r²SCAN with HSE06's shift gives amorphous Si–Sb–S (13 at.% Si, 56 at.% Sb and 31 at.% S) (remark: a learned potential made the glass; this method failed a lab check: Tauc gap, between like materials) a calculated Eg (Tauc) of 0.383 eV.
r²SCAN with HSE06's shift gives amorphous Si64Ca28P8 oxide (remark: a learned potential made the glass) a calculated Eg (Tauc) of 6.80 eV and a n (λ = 633 nm) of 1.573.
r²SCAN with HSE06's shift predicts that amorphous Ge–Te–Se (25 at.% Ge, 61 at.% Te and 14 at.% Se) (remark: a learned potential made the glass; this method failed a lab check: Tauc gap, between like materials) has a calculated Eg (Tauc) of 0.679 eV.
r²SCAN with HSE06's shift gives amorphous Si-Y-B-O-N (cation ratio Si:Y:B = 54:40:6, N/(N+O) = 0.35) (remark: a learned potential made the glass) a calculated Eg (Tauc) of 4.52 eV and a n (λ = 633 nm) of 1.891.
r²SCAN with HSE06's shift predicts that amorphous Sn–Ge–Sb–S (14 at.% Sn, 50 at.% Ge, 5 at.% Sb and 31 at.% S) (remark: a learned potential made the glass; this method failed a lab check: Tauc gap, between like materials) has a calculated Eg (Tauc) of 0.471 eV.
r²SCAN with HSE06's shift gives amorphous Si0.74Li0.2Ca0.06Ox (remark: a learned potential made the glass) a calculated Eg (Tauc) of 6.77 eV and a n (λ = 633 nm) of 1.508.
r²SCAN with HSE06's shift predicts that amorphous germanium-tellurium-selenium (30 at.% Ge, 40 at.% Te and 30 at.% Se) (remark: a learned potential made the glass; this method failed a lab check: Tauc gap, between like materials) has a calculated Eg (Tauc) of 0.729 eV.
r²SCAN with HSE06's shift predicts that amorphous Zn0.51Ge0.3W0.19Ox (remark: a learned potential made the glass) has a calculated Eg (Tauc) of 4.18 eV and a n (λ = 633 nm) of 1.907.
r²SCAN with HSE06's shift gives amorphous Zr54Ti30Nb16 oxide (remark: a learned potential made the glass) a calculated Eg (Tauc) of 4.26 eV and a n (λ = 633 nm) of 2.259.
r²SCAN with HSE06's shift gives amorphous Si-Mg-O-N (cation ratio Si:Mg = 77:23, N/(N+O) = 0.48) (remark: a learned potential made the glass) a calculated Eg (Tauc) of 5.06 eV and a n (λ = 633 nm) of 1.770.
r²SCAN with HSE06's shift gives amorphous Ag–Ge–Se–S (5 at.% Ag, 17 at.% Ge, 50 at.% Se and 28 at.% S) (remark: a learned potential made the glass; this method failed a lab check: Tauc gap, between like materials) a calculated Eg (Tauc) of 1.60 eV.
r²SCAN with HSE06's shift gives amorphous La41Hf38Ta21 oxide (remark: a learned potential made the glass) a calculated Eg (Tauc) of 5.24 eV and a n (λ = 633 nm) of 2.075.
r²SCAN with HSE06's shift gives amorphous Zn0.5Ge0.19W0.16Hf0.15Ox (remark: a learned potential made the glass) a calculated Eg (Tauc) of 4.13 eV and a n (λ = 633 nm) of 1.967.
r²SCAN with HSE06's shift predicts that amorphous Si0.52La0.31Ti0.17Ox (remark: a learned potential made the glass) has a calculated Eg (Tauc) of 4.37 eV and a n (λ = 633 nm) of 1.816.
r²SCAN with HSE06's shift gives amorphous Ge15Te61S24 (remark: a learned potential made the glass; this method failed a lab check: Tauc gap, between like materials) a calculated Eg (Tauc) of 0.714 eV.
r²SCAN with HSE06's shift predicts that amorphous Si68P19Zr13 oxide (remark: a learned potential made the glass) has a calculated Eg (Tauc) of 6.33 eV and a n (λ = 633 nm) of 1.546.